Calculated properties

Compound	Symmetry	System	Functional	Remark	Result
Zn7Rh(O2)8	P-1	-	r²SCAN	-	atomic volume 9.8 A^3/atom
BaAgTeF	P4/nmm	-	r2SCAN+rVV10, without spin-orbit coupling, over all directions	-	CBM effective mass 0.33 m_0
FeCo3B4	Pm	(012) surface	RPBE	-	hydrogen adsorption energy calculated with the RPBE functional -0.281 eV; CO adsorption energy using the revised PBE functional of Hammer, Hansen and Nørskov -1.41 eV; relative adsorption energy E_ad(H) − E_ad(CO) at the RPBE level 1.13 eV
MoCrBe4	P-3m1	-	r²SCAN	-	calculated density 5.11 g/cm^3; signed distance to the hull of all other phases (positive above) 37 meV/atom; energy of cohesion 4.32 eV/atom; Fermi-level density of states 0.09 per eV per atom
CdSnAsP	Cc	-	HSE	-	calculated lowest direct bandgap 0.73 eV
La4Ni2Ru	I-42d	(100) surface, no spin	r²SCAN	-	surface energy 0.81 J/m2
Ca3MoO6	R-3	point defect Ag_i	the study of a defect (r2SCAN, against HSE06's band edges)	-	formation energy of the defect with the Fermi level at mid-gap, under growth conditions that favour it 2.25 eV; Ag_i formation energy (E_F at midgap, elemental Ag reference) 2.25 eV
NdIrIn2	Cmcm	-	r2SCAN+rVV10	-	shear modulus μ 34 GPa; Young's modulus 92 GPa
Ru3Ir	P63/mmc	-	r²SCAN	-	calculated density 15.06 g/cm^3; signed distance to the hull of all other phases (positive above) -10 meV/atom; energy of cohesion 6.56 eV/atom; Fermi-level density of states 0.74 per eV per atom
La2Rh4In3	Cmce	(1 1 0) surface plane	r²SCAN	-	WF 3.50 eV
Sn2Si2O7	P-1	-	r²SCAN	-	bulk modulus B_0 102 GPa
Sb(N3)3	R-3	(11-26) surface plane	r2SCAN+rVV10	-	surface energy 0.21 J/m2
Al15Ge16O45(BO3)	P3	-	r²SCAN	-	formation energy from the elements -2.41 eV/atom
Zn7Sb2O12	C2/c	point defect V_O^×	r²SCAN	-	change in net spin moment caused by a single vacancy 0.00 μB
Cu16Cd7GeSi8Se24S8	Cm	-	r2SCANh	-	calculated band gap with SOC 1.68 eV; calculated density 5.13 g/cm^3; signed distance to the hull of all other phases (positive above) 18 meV/atom
HoPdSn	Pnma	(210) surface	r²SCAN	-	surface energy 1.20 J/m2
Y7Pt3	P63mc	-	r²SCAN	-	maximum local moment m_max 0.21 μB; μ_0M_s 0.11 T; magnitude of the spin polarisation P at the Fermi energy 24 %
Ta4Ni2C	Fd-3m	(1 1 0) surface plane, non-spin-polarized	r²SCAN	-	surface energy 3.17 J/m2
Bi2TeS2	R3m	-	r²SCAN	-	bulk modulus B_0 25 GPa
BaCaSi	Pnma	point defect Si_i	the study of a defect (r2SCAN, against HSE06's band edges)	-	formation energy of the defect with the Fermi level at mid-gap, under growth conditions that favour it 1.34 eV; midgap interstitial formation energy E_form relative to the elemental phase 0.66 eV
Na2SiAs2	Ibam	-	rev-vdW-DF2	-	calculated density 3.10 g/cm^3; signed distance to the hull of all other phases (positive above) -12 meV/atom
Fe3Ir13	Im-3m	-	r²SCAN	-	surface energy weighted by Wulff facet area fractions 2.56 J/m2; Wulff shape flatness 1; particle elongation (Gibbs–Wulff construction) 1; particle sphericity from the Wulff construction 0.93; ΔE_f (5 nm particle) 0.215 eV/atom
Sr6ZrO8	Fm-3m	-	a symmetry test for polarity (on r2SCAN's structure)	-	intrinsic coercive electric field E_c 0 MV/cm
Ti3MoB4	Pm	(0 1 2) surface plane	the study of adsorption in HSE06+D4 (starting from r2SCAN's structures)	on one of two sides that nearly tie	adsorption energy ΔE_H calculated with HSE06+D4 -1.24 eV
Fe5Ir4	I4/mmm	point defect V_Fe^×, in the iron-rich limit	r²SCAN	-	ΔE_f 1.58 eV
La2NiSb2	P63/mmc	temperature: 1200	PET-MAD, by classical dynamics	-	average coefficient of linear thermal expansion between 300 K and 1200 K from MD simulations using a universal machine-learning potential 15.5 ppm/°C
VFeAs2	Pbcn	(0 0 1) surface plane, slab: large	r²SCAN	-	DFT-r2SCAN adsorption energy of atomic hydrogen -0.28 eV; energy of adsorption of OH (r²SCAN meta-GGA) -0.499 eV; E_ads(H) − E_ads(OH) (r²SCAN) 0.22 eV
Sr6Ga3O	Cmc21	-	r²SCAN	-	formation energy from the elements -0.79 eV/atom
Mg2ZrO4	C2/m	point defect P_i	the study of a defect (r2SCAN, against HSE06's band edges)	-	formation energy of the defect with the Fermi level at mid-gap, under growth conditions that favour it 2.02 eV; midgap interstitial formation energy E_form relative to the elemental phase 2.02 eV
KAgCO3	Ibca	-	HSE	-	calculated E_gap 3.79 eV
layered perovskite K2ZnF4	-	-	r²SCAN	-	electronic contribution to the dielectric constant from r2SCAN 2.11
BeSnP2	I-42d	-	a fit to the RPA's screening (on r2SCAN's bands)	-	inverse screening length 1.24 Å⁻¹